Relaxed structures from a DFT study of Mg on Si's site next to Si on C's site in SiC (P63mc)

They can include metastable forms and reference structures, such as a clean host or a free molecule. Learned potentials proposed many of the starting structures, and made any amorphous part.

A periodic cell (C199MgSi200, charge -1, net moment 1 μB), relaxed in r2SCAN:
400
Lattice="15.3893 0 0 -7.6947 13.3275 0 0 0 20.1545" pbc="T T T"
Si 0.001 0 0
Si 3.078 0 0
Si 6.154 0 0
Si 9.234 0.001 0
Si 12.31 0.001 0
Si -1.54 2.666 0.002
Si 1.539 2.665 0
Si 4.616 2.665 0
Si 7.696 2.666 0.002
Si 10.772 2.666 0.001
Si -3.079 5.331 0.001
Si -0.001 5.331 0
Si 3.078 5.332 -0.002
Si 6.157 5.331 0
Si 9.234 5.331 0.001
Si -4.617 7.995 0.002
Si -1.54 7.996 0
Si 1.539 7.997 -0.001
Si 4.617 7.997 -0.001
Si 7.695 7.996 0
Si -6.155 10.663 0
Si -3.079 10.663 0
Si 0 10.662 -0.002
Si 3.078 10.662 -0.001
Si 6.155 10.662 -0.002
C 0.001 0 1.889
C 3.078 0 1.888
C 6.154 0 1.889
C 9.234 0.001 1.887
C 12.31 0.001 1.887
C -1.54 2.666 1.889
C 1.54 2.665 1.889
C 4.616 2.665 1.889
C 7.695 2.666 1.889
C 10.772 2.666 1.889
C -3.078 5.331 1.889
C -0.001 5.332 1.887
C 3.078 5.333 1.884
C 6.156 5.332 1.887
C 9.234 5.331 1.889
C -4.617 7.996 1.889
C -1.539 7.996 1.887
C 1.539 7.997 1.887
C 4.616 7.997 1.887
C 7.694 7.996 1.887
C -6.156 10.663 1.889
C -3.078 10.663 1.889
C 0.001 10.661 1.884
C 3.078 10.662 1.887
C 6.154 10.661 1.884
Si -0.001 1.778 2.519
Si 3.078 1.774 2.525
Si 6.156 1.778 2.519
Si 9.233 1.777 2.52
Si 12.311 1.777 2.52
Si -1.539 4.443 2.52
Si 1.539 4.445 2.515
Si 4.616 4.445 2.515
Si 7.694 4.443 2.52
Si 10.772 4.443 2.521
Si -3.078 7.108 2.52
Si 0 7.109 2.518
Si 3.078 7.109 2.518
Si 6.155 7.109 2.518
Si 9.233 7.108 2.52
Si -4.617 9.773 2.519
Si -1.537 9.773 2.515
Si 1.539 9.773 2.518
Si 4.616 9.773 2.518
Si 7.692 9.773 2.515
Si -6.153 12.441 2.525
Si -3.081 12.441 2.525
Si 0.002 12.438 2.515
Si 3.078 12.439 2.518
Si 6.154 12.438 2.515
C -0.002 1.778 4.41
C 3.078 1.774 4.422
C 6.157 1.778 4.41
C 9.234 1.777 4.414
C 12.311 1.777 4.414
C -1.539 4.443 4.414
C 1.539 4.449 4.404
C 4.616 4.449 4.404
C 7.694 4.443 4.414
C 10.772 4.443 4.415
C -3.078 7.108 4.414
C 0.001 7.109 4.41
C 3.078 7.11 4.412
C 6.154 7.109 4.41
C 9.233 7.108 4.414
C -4.617 9.772 4.41
C -1.534 9.771 4.404
C 1.54 9.773 4.412
C 4.615 9.773 4.412
C 7.689 9.771 4.404
C -6.153 12.441 4.422
C -3.081 12.441 4.422
C 0.005 12.436 4.404
C 3.078 12.438 4.41
C 6.15 12.436 4.404
Si -1.539 2.665 5.04
Si 1.538 2.675 5.029
Si 4.617 2.675 5.029
Si 7.694 2.665 5.04
Si 10.772 2.665 5.039
Si -3.078 5.331 5.039
Si 0.001 5.333 5.036
Si 3.078 5.334 5.036
Si 6.154 5.333 5.036
Si 9.233 5.331 5.039
Si -4.617 7.997 5.04
Si -1.537 7.997 5.036
Si 1.539 7.997 5.037
Si 4.616 7.997 5.037
Si 7.692 7.997 5.036
Si -3.071 10.657 5.029
Si 0.002 10.661 5.036
Si 3.078 10.662 5.037
Si 6.153 10.661 5.036
Si 9.226 10.657 5.029
Si -1.531 13.324 5.029
Si 1.54 13.326 5.036
Si 4.615 13.326 5.036
Si 7.686 13.324 5.029
Si 3.078 0 5.078
C -1.54 2.666 6.927
C 1.533 2.692 6.902
C 4.622 2.692 6.902
C 7.695 2.666 6.927
C 10.772 2.666 6.926
C -3.078 5.331 6.926
C -0.001 5.338 6.921
C 3.078 5.335 6.924
C 6.156 5.338 6.921
C 9.233 5.331 6.926
C -4.617 7.995 6.927
C -1.534 7.993 6.921
C 1.54 7.997 6.925
C 4.615 7.997 6.925
C 7.689 7.993 6.921
C -3.058 10.644 6.902
C 9.214 10.644 6.902
C 0.003 10.66 6.924
C 3.078 10.661 6.925
C 6.152 10.66 6.924
C -1.514 13.319 6.902
C 1.545 13.325 6.921
C 4.611 13.325 6.921
C 7.669 13.319 6.902
C 3.078 0 6.993
Si 1.46 0.934 7.546
Si 4.695 0.934 7.546
Si -4.617 11.46 7.546
Si 7.707 0.887 7.562
Si 10.772 0.887 7.556
Si 13.838 0.887 7.562
Si -0.005 3.566 7.562
Si 3.078 3.556 7.554
Si 6.16 3.566 7.562
Si 9.234 3.554 7.559
Si 12.311 3.554 7.559
Si -1.538 6.221 7.556
Si 1.539 6.221 7.557
Si 4.617 6.221 7.557
Si 7.693 6.221 7.556
Si 10.772 6.219 7.559
Si -3.07 8.875 7.562
Si 0.001 8.884 7.557
Si 3.078 8.885 7.557
Si 6.154 8.884 7.557
Si 9.225 8.875 7.562
Si -1.538 11.55 7.554
Si 7.693 11.55 7.554
Si 1.54 11.55 7.557
Si 4.615 11.55 7.557
Mg 3.078 0 9.4
C 10.772 0.89 9.449
C 1.313 1.019 9.376
C 4.842 1.019 9.376
C -1.541 6.219 9.449
C 7.696 6.219 9.449
C -4.617 11.291 9.376
C 7.745 0.886 9.453
C 13.799 0.886 9.453
C -0.024 3.599 9.453
C 3.078 3.555 9.45
C 6.179 3.599 9.453
C 9.238 3.557 9.452
C 12.306 3.557 9.452
C 1.538 6.224 9.453
C 4.617 6.224 9.453
C 10.772 6.214 9.452
C -3.051 8.842 9.453
C 9.206 8.842 9.453
C 0.004 8.883 9.453
C 3.078 8.885 9.454
C 6.152 8.883 9.453
C 1.543 11.549 9.453
C 4.613 11.549 9.453
C -1.538 11.55 9.45
C 7.693 11.55 9.45
Si 6.189 0.019 10.063
Si 9.252 0.001 10.076
Si 12.292 0.001 10.076
Si 15.356 0.019 10.063
Si 1.506 2.685 10.063
Si 4.649 2.685 10.063
Si 7.698 2.668 10.07
Si 10.772 2.666 10.073
Si 13.846 2.668 10.07
Si -3.078 5.331 10.073
Si -0.01 5.347 10.076
Si 3.078 5.329 10.074
Si 6.165 5.347 10.076
Si 9.233 5.331 10.073
Si -1.53 7.98 10.076
Si 1.54 7.998 10.076
Si 4.615 7.998 10.076
Si 7.686 7.98 10.076
Si 10.772 7.992 10.07
Si -3.078 10.624 10.063
Si 9.233 10.624 10.063
Si -0.002 10.663 10.074
Si 3.078 10.66 10.076
Si 6.157 10.663 10.074
Si 3.078 0 11.802
C 6.245 0.002 11.965
C 9.26 0 11.967
C 12.284 0 11.967
C 15.299 0.002 11.965
C 1.492 2.743 11.965
C 4.663 2.743 11.965
C 7.701 2.669 11.966
C 10.772 2.668 11.965
C 13.844 2.67 11.966
C 3.078 5.343 11.969
C 9.235 5.33 11.965
C 12.309 5.33 11.965
C -0.013 5.355 11.967
C 6.169 5.355 11.967
C -1.525 7.974 11.967
C 1.54 7.997 11.968
C 4.615 7.997 11.968
C 7.681 7.974 11.967
C 10.772 7.989 11.966
C -3.035 10.583 11.965
C 9.19 10.583 11.965
C 0.01 10.656 11.969
C 3.078 10.661 11.968
C 6.145 10.656 11.969
Si -0.007 1.781 12.597
Si 6.162 1.781 12.597
Si 9.237 1.777 12.593
Si 12.307 1.777 12.593
Si 3.078 2.003 12.629
Si -1.541 4.446 12.593
Si 7.696 4.446 12.593
Si 10.772 4.443 12.592
Si 1.514 4.483 12.596
Si 4.641 4.483 12.596
Si -3.076 7.105 12.593
Si 0.001 7.109 12.6
Si 3.078 7.114 12.596
Si 6.154 7.109 12.6
Si 9.231 7.105 12.593
Si -1.516 9.733 12.596
Si 7.672 9.733 12.596
Si -4.617 9.766 12.597
Si 1.543 9.771 12.596
Si 4.612 9.771 12.596
Si -6.351 12.326 12.629
Si -2.883 12.326 12.629
Si 0.047 12.44 12.596
Si 3.078 12.438 12.6
Si 6.108 12.44 12.596
C 0 1.777 14.499
C 3.078 1.814 14.519
C 6.155 1.777 14.499
C 9.234 1.777 14.493
C 12.31 1.777 14.493
C -1.539 4.444 14.493
C 7.695 4.444 14.493
C 10.772 4.443 14.492
C 1.535 4.455 14.497
C 4.621 4.455 14.497
C -3.077 7.108 14.493
C 0.001 7.109 14.498
C 3.078 7.111 14.495
C 6.154 7.109 14.498
C 9.232 7.108 14.493
C -4.617 9.774 14.499
C -1.531 9.764 14.497
C 1.541 9.772 14.495
C 4.614 9.772 14.495
C 7.686 9.764 14.497
C -6.188 12.421 14.519
C -3.046 12.421 14.519
C 0.012 12.437 14.497
C 3.078 12.437 14.498
C 6.143 12.437 14.497
Si 3.078 0 15.075
Si 6.171 0 15.127
Si 9.237 0 15.119
Si 12.307 0 15.119
Si 15.374 0 15.127
Si -1.54 2.666 15.115
Si 1.531 2.679 15.127
Si 4.624 2.679 15.127
Si 7.695 2.666 15.115
Si 10.772 2.666 15.114
Si -3.078 5.331 15.114
Si -0.002 5.335 15.119
Si 3.078 5.336 15.117
Si 6.158 5.335 15.119
Si 9.234 5.331 15.114
Si -4.617 7.996 15.115
Si -1.537 7.993 15.119
Si 1.54 7.997 15.117
Si 4.616 7.997 15.117
Si 7.692 7.993 15.119
Si -3.07 10.649 15.127
Si 9.225 10.649 15.127
Si 0.004 10.66 15.117
Si 3.078 10.661 15.117
Si 6.151 10.66 15.117
C 3.078 0 16.985
C 6.161 0.002 17.014
C 9.235 0.002 17.009
C 12.31 0.002 17.009
C 15.383 0.002 17.014
C -1.541 2.667 17.007
C 1.534 2.67 17.014
C 4.621 2.67 17.014
C 7.696 2.667 17.007
C 10.772 2.666 17.005
C -3.079 5.331 17.005
C -0.002 5.332 17.009
C 3.078 5.332 17.007
C 6.157 5.332 17.009
C 9.234 5.331 17.005
C -4.617 7.995 17.007
C -1.54 7.995 17.009
C 1.539 7.997 17.007
C 4.616 7.997 17.007
C 7.695 7.995 17.009
C -3.077 10.656 17.014
C 0.001 10.662 17.007
C 3.078 10.662 17.007
C 6.154 10.662 17.007
C 9.232 10.656 17.014
Si 1.54 0.888 17.63
Si 4.615 0.888 17.63
Si 7.697 0.891 17.64
Si 10.772 0.89 17.637
Si 13.848 0.891 17.64
Si -0.003 3.555 17.64
Si 3.078 3.556 17.638
Si 6.158 3.555 17.64
Si 9.234 3.555 17.636
Si 12.31 3.555 17.636
Si -1.541 6.219 17.637
Si 1.538 6.22 17.636
Si 4.617 6.22 17.636
Si 7.696 6.219 17.637
Si 10.772 6.219 17.636
Si -3.079 8.882 17.64
Si 0 8.885 17.636
Si 3.078 8.885 17.636
Si 6.156 8.885 17.636
Si 9.234 8.882 17.64
Si -4.617 11.552 17.63
Si -1.538 11.55 17.638
Si 1.539 11.551 17.636
Si 4.616 11.551 17.636
Si 7.693 11.55 17.638
C 1.54 0.888 19.529
C 4.615 0.888 19.529
C 7.695 0.89 19.535
C 10.772 0.89 19.532
C 13.849 0.89 19.535
C -0.002 3.554 19.535
C 3.078 3.555 19.532
C 6.157 3.554 19.535
C 9.234 3.555 19.532
C 12.311 3.555 19.532
C -1.54 6.219 19.532
C 1.538 6.22 19.531
C 4.617 6.22 19.531
C 7.696 6.219 19.532
C 10.772 6.219 19.532
C -3.079 8.884 19.535
C -0.001 8.885 19.531
C 3.078 8.885 19.531
C 6.156 8.885 19.531
C 9.234 8.884 19.535
C -4.617 11.552 19.529
C -1.539 11.55 19.532
C 1.539 11.551 19.531
C 4.616 11.551 19.531
C 7.694 11.55 19.532
